Si–O bond scission in Si(OH)$_3$-OSi(OH)F$_2$, a molecular model of SiO$_2$, via acidic hydrolysis with H$_3$O⁺ in water, 3 extra explicit H2O, [etchant] = 1 M, associative pathway by ωB97M-V/SMD//B3LYP-D4 (remark: this method missed its lab check; probably too high, as the hydronium must stay beside the bond) => gas-phase electronic energy component of the Gibbs free energy of activation at 25 °C 6.6 kJ mol⁻¹, continuum solvation contribution to ΔG‡ at 25 °C 11.7 kJ mol⁻¹, contribution of the zero-point energy change to the free energy of activation at 25 °C 9.6 kJ mol⁻¹, finite-temperature enthalpy correction to the Gibbs free energy barrier (without ZPVE) at 25 °C -2.8 kJ mol⁻¹, entropy term (-TΔS) of the free energy barrier at 25 °C 60.7 kJ mol⁻¹
hydrolysis of the Ge–Si bond in the SiGe cluster model Ge(SiH$_3$)$_2$F-SiH$_3$ by H2O in aqueous solution, associative pathway in pure water, 3 extra explicit H2O by ωB97M-V/SMD//B3LYP-D4 (remark: this method missed its lab check; ωB97M-V's barriers for Ge and SiGe are far above those from measured etch rates) => gas-phase electronic energy component of the Gibbs free energy of activation at 25 °C 156.7 kJ mol⁻¹, continuum solvation contribution to ΔG‡ at 25 °C -21.0 kJ mol⁻¹, contribution of the zero-point energy change to the free energy of activation at 25 °C -14.3 kJ mol⁻¹, finite-temperature enthalpy correction to the Gibbs free energy barrier (without ZPVE) at 25 °C -0.9 kJ mol⁻¹, entropy term (-TΔS) of the free energy barrier at 25 °C 45.8 kJ mol⁻¹